Calculated properties

| formula | symmetry | system | theory | remark | result |
|---|---|---|---|---|---|
| a-InZnO (In:Zn = 5:1) | - | Zn atom (bonded to 4 O at 1.89 to 2.07 Å), defect-free, melt-quenched sample 4 | r²SCAN with semicore states | such values missed their lab check; a learned potential made the glass | quadrupole coupling C_Q of ⁶⁷Zn -24.2 MHz |
| a-InGaO (In:Ga = 1:5) | - | Ga atom (bonded to 5 O; 3.60 Å from the defect) at an O vacancy holding one H (charge -1; as H on metal; the missing O was bonded to 3 Ga; nearest metals Ga at 1.6 Å, Ga at 1.8 Å, Ga at 2.5 Å, Ga at 3.4 Å and Ga at 3.6 Å) | LAK on r²SCAN geometries | such values missed their lab check; a learned potential made the glass; metals trap two of the electrons, and in HSE06 such forms are almost never as stable as charge +1 | quadrupole coupling C_Q of ⁷¹Ga -16.6 MHz |
| amorphous In-Zn oxide (In:Zn = 1:1) | - | O atom (bonded to 4 In; 3.24 Å from the defect) at interstitial H (charge -1; as a hydroxyl; nearest metals In at 2.5 Å, In at 2.5 Å, In at 2.7 Å, Zn at 2.8 Å and In at 2.9 Å) | r²SCAN | not checked against measurements; a learned potential made the glass; it may ionize in a larger cell; metals trap two of the electrons, and in HSE06 such forms are almost never as stable as charge +1; without the cell's charged background, about 0.2 eV higher per unit of positive charge; with the core hole its sign may differ | initial-state O 1s binding-energy shift (relative to its element's mean in the defect-free film) 0.08 eV; initial-state O 1s binding-energy shift (relative to the same atom without the defect) -0.05 eV |
| YAG (Y3Al5O12) | Ia-3d | Ca on Al's site, on the 16a site with 6 O neighbours at a mean 1.92 Å | r²SCAN with HSE06 band edges | this method missed its lab check | highest stable charge 1 e; lowest stable charge -1 e |
| short-circuited Ru(0001)/ZrO₂(111)/Ru(0001) capacitor with a polar Pca2_1 film | - | 6 cation planes thick, hcp Ru strained to fit the film, abrupt single-domain model, polarization counted from cubic fluorite, with 1 O removed for each outermost cation at its top interface, polarized toward the top interface | r²SCAN+rVV10 | not checked against measurements | shift of the top interface's electron barrier from the stoichiometric interface's -0.67 eV |
| cubic Y2O3 | Ia-3 | Sn on Y's site, charge -2, spin 1/2, on the Y site with 6 O at a mean 2.28 Å, about C3 symmetry, nucleus: O with 4 Y at 2.25 to 2.32 Å, 5.57 Å from the atom with the most spin, mean of 3 alike | PBEsol on HSE06 geometries | this charge is never the stable one | isotropic ¹⁷O hyperfine coupling a -2.55 MHz; axial ¹⁷O hyperfine coupling b (A∥ = a + 2b) -0.48 MHz; quadrupole coupling eQVzz/h of ¹⁷O -0.90 MHz; net spin on the atom (in its Voronoi cell) 0.004 electrons |
| am-Ga₂O₃ | - | Ga atom (bonded to 4 O; 3.69 Å from the defect) at an O vacancy with one H 2.5 Å away (charge -1; as H on metal; the missing O was bonded to 3 Ga; the metals nearest to the vacant site are Ga at 1.1 Å, Ga at 1.6 Å, Ga at 2.5 Å, Ga at 3.1 Å and Ga at 3.4 Å) | r²SCAN | not checked against measurements; a learned potential made the glass; metals trap two of the electrons; without the cell's charged background, about 0.2 eV higher per unit of positive charge; with the core hole its sign may differ | initial-state Ga 1s binding-energy shift (relative to its element's mean in the defect-free film) 0.21 eV; initial-state Ga 1s binding-energy shift (relative to the same atom without the defect) 0.02 eV |
| orthorhombic HfSi₂ | Cmcm | free-standing [100] NW (diameter 1.3 nm), wire stoichiometry Hf₁₀Si₂₀, 30 atoms in the 1D unit cell, temperature 300 K, axial current flow | RPBE on rescaled r²SCAN geometries | not checked against measurements; partly reconstructed from the ideal cut | ballistic conductance 4.09 G₀; ballistic conductance per cross-sectional area 0.234 ×10¹⁵ S/m²; ratio to the bulk's ballistic conductance per area 0.617; ratio to the bulk's conductivity (at the same constant relaxation time) 0.245 |
| orthorhombic Au₃Hf | Pmmn | orientation-averaged, single crystal, totally diffuse boundaries (p = 0), setting with a < b | r²SCAN+SOC + a Boltzmann size-effect model | not checked against measurements; its bulk resistivity comes from a calculation that missed its lab check | square-wire resistivity at 295 K (5 nm wide) 60.8 μΩ cm; square-wire resistivity at 295 K (10 nm wide) 43.2 μΩ cm; square-wire resistivity at 295 K (20 nm wide) 34.5 μΩ cm; square-wire resistivity at 295 K (50 nm wide) 29.6 μΩ cm |
| excess nitrogen atom in a-W₄N | - | mean across simulation boxes, uncorrected for zero-point motion | RPBE on rescaled r²SCAN geometries | not checked against measurements; the glass itself settled at a site, which makes this unsure; a learned potential made the glass | solution energy at the most stable site (per atom, from N2 gas) -0.85 eV |
| a free-standing (100) film of 6 cation layers cut from antipolar orthorhombic (Pbca) Hf0.5Zr0.5O2 | - | indexed on a 10.0 × 5.2 × 5.1 Å cell, Hf and Zr in alternate planes, at -1.5% biaxial strain, bare | PBEsol on r²SCAN+rVV10 geometries | not checked against measurements; it may have no barrier to the lower form; only metastable | surface energy (mean of both faces, relative to the equally strained crystal) 1.9 J/m²; energy relative to the bulk monoclinic (P21/c) phase without strain 573.1 meV per cation; magnitude of the difference between its faces' vacuum levels 0.40 eV |
| F adsorbed on Sc-terminated ScSi(010) | - | c shortest, b longest, 1.7 F atoms per nm², ground-state site | rev-vdW-DF2 | this method missed its lab check on pure metals | adsorption energy (F taken from gaseous HF minus ½ H2, negative if exothermic) -2.31 eV |
| Mn/Pt(111) (single adatom, B step, triangular microfacet) | - | - | transition-state theory on r²SCAN+rVV10 with PBEsol's prefactor | this method missed its lab check on barriers; the slab's magnetism may be an artefact; the prefactor is assumed, and may be tenfold off | rate per path of descending the step by exchange (25 °C) 130 s⁻¹; rate per path of descending the step by exchange (100 °C) 16000 s⁻¹; rate per path of descending the step by exchange (250 °C) 3.5e+06 s⁻¹; rate per path of descending the step by exchange (400 °C) 7.2e+07 s⁻¹ |
| amorphous Ga-Zn oxide (Ga:Zn = 5:1) | - | Ga atom (bonded to 5 O; 2.38 Å from the defect) at interstitial H (charge +1; as a hydroxyl; nearest metals Ga at 2.4 Å, Ga at 2.4 Å, Ga at 2.6 Å, Zn at 2.7 Å and Zn at 3.1 Å) | LAK on r²SCAN geometries | such values missed their lab check; a learned potential made the glass | quadrupole coupling C_Q of ⁷¹Ga 12.9 MHz |
| amorphous InGaZnO_x (In/Ga/Zn molar ratio 1/1/2) | - | In atom (neighbours O at 2.10, 2.11, 2.12, 2.39 and 2.48 Å; nearest metal Ga at 2.92 Å; 2.01 Å from the defect) at an O vacancy with one H 4.0 Å away (charge 0; as H on metal; the missing O was bonded to 2 In and 2 Zn; the metals nearest to the vacant site are Ga at 1.8 Å, In at 2.0 Å, Zn at 2.1 Å, Zn at 2.8 Å and Zn at 3.3 Å) | LAK on r²SCAN geometries | a learned potential made the glass; this form is never the stable one in HSE06 | net s spin on the atom (in its PAW sphere) 0.021 electrons; net p spin on the atom (in its PAW sphere) 0.023 electrons; net d spin on the atom (in its PAW sphere) 0.007 electrons |
| F adatom on Ru(0001) precovered with 13.8 O atoms per nm² | - | lateral cell area: 1.02 nm² | RPBE//rev-vdW-DF2 | the same calculation in rev-vdW-DF2 missed its lab check on clean surfaces | adsorption energy (negative if bound) -2.10 eV; change in adsorption energy from the clean surface (positive if weaker) 1.64 eV |
| elementary step CH₂CCN* → CH₂CC* + N* on the Al/Cu-terminated θ-CuAl₂(101) surface | - | - | optB88-vdW//rev-vdW-DF2 | not checked against measurements; the surface itself rearranges | reaction energy (each species adsorbed separately) -0.96 eV |
| HI adsorbed on silicon-terminated PtSi(011) (lattice axes b < a < c) with a precoverage of 6.3 I per nm² | - | lateral cell area: 1.58 nm² | rev-vdW-DF2 | this method missed its lab check on clean surfaces; the surface itself rearranges; an adsorbed state may be short-lived | change in adsorption energy from the clean surface (positive if weaker) 0.03 eV |
| the gas-phase oxidative addition RhCp + Cl2 → RhCpCl2 | - | - | ωB97M-V//ωB97X-D3(BJ) | this method missed its lab check on transition metals' reaction enthalpies | reaction enthalpy at 298 K -409.9 kJ/mol; Gibbs energy of reaction at 100 °C and 1 bar -355.2 kJ/mol; Gibbs energy of reaction at 200 °C and 1 bar -339.9 kJ/mol; Gibbs energy of reaction at 300 °C and 1 bar -324.5 kJ/mol; Gibbs energy of reaction at 400 °C and 1 bar -309.1 kJ/mol |
| amorphous In-Ga-Zn oxide (In:Ga:Zn = 1:2:1) | - | Ga atom (bonded to 5 O; 3.65 Å from the defect) at an O vacancy holding one H (charge -1; as H on metal; the missing O was bonded to 1 In and 2 Ga; nearest metals Ga at 1.9 Å, In at 2.0 Å, Ga at 2.5 Å, Zn at 2.7 Å and In at 3.1 Å) | HSE06 on r²SCAN geometries | such values missed their lab check; a learned potential made the glass; metals trap two of the electrons, and in HSE06 such forms are almost never as stable as charge +1; includes a lasting rearrangement of the glass | quadrupole coupling C_Q of ⁷¹Ga -9.4 MHz |
| Cu | Fm-3m | solute Zn on the (111) surface, unreconstructed, with the B step (close-packed, with a triangular microfacet), on the vicinal (332) surface with terraces 11.7 Å wide, one Zn per 7.6 Å of step, relative to Zn in place of a top-layer Cu atom in the terrace's middle | GGA-PBEsol | not checked against measurements; sensitive to the k-mesh | site energy (in place of a step-edge Cu atom) -0.08 eV; site energy (in place of a top-layer Cu atom at the step's foot) 0.17 eV; site energy (attached to the step as an adatom, with the extra Cu atom at the bulk's energy) 0.19 eV; site energy (as an adatom on the terrace, with the extra Cu atom at the bulk's energy) 0.71 eV |
| cubic In₂O₃ (space group Ia-3) in which Mo replaces 1.56% of the In atoms (4.8×10²⁰ cm⁻³) | - | r2SCAN cell dimensions of the dopant-free crystal, periodic neutral dopants on 6-coordinate sites with O ligands, local point group -3, spin-orbit effects excluded | TASK on r²SCAN geometries | not checked against measurements; another form is close in energy, and other methods may prefer it; dopant states pin the Fermi level, so the carrier count is an estimate | dopant scattering potential for electrons (rms matrix element times cell volume, between states 0.54 Å⁻¹ apart and 0.99 eV from the band edge) 74 eV Å³ |
| amorphous InGaZnO_x (In/Ga/Zn molar ratio 1/3/2) | - | 17 O atoms (those within 4 Å of the defect) at an O vacancy with one H 2.6 Å away (charge -1; as H on metal; the missing O was bonded to 1 Ga and 3 Zn; the metals nearest to the vacant site are Ga at 1.5 Å, Zn at 1.7 Å, Zn at 1.8 Å, Zn at 3.0 Å and Ga at 3.3 Å) | r²SCAN | not checked against measurements; a learned potential made the glass; metals trap two of the electrons, and in HSE06 such forms are almost never as stable as charge +1; without the cell's charged background, about 0.2 eV higher per unit of positive charge | mean initial-state O 1s binding-energy shift (relative to the same atoms without the defect) -0.16 eV |
| As• defect bonded to one each of Al, Ga and In near the Al₂O₃/In₀.₅Ga₀.₅As(001) (As-terminated) interface | - | 1.0 Å into the In0.5Ga0.5As from interface 2, the lower As-terminated (001) face of In0.5Ga0.5As against Al2O3, total charge 0, reaction: As-H → bare As + H on a nearby anion | HSE06 + transition-state theory with a kT/h prefactor | one path at one site in one model; may include a change elsewhere in the stack; more than one step, with one saddle converged; not checked against measurements | log10 of the zero-point-corrected forward rate per second (at 125 °C) 1.3; log10 of the zero-point-corrected forward rate per second (at 400 °C) 6.3; log10 of the zero-point-corrected reverse rate per second (at 125 °C) 7.0; log10 of the zero-point-corrected reverse rate per second (at 400 °C) 9.7 |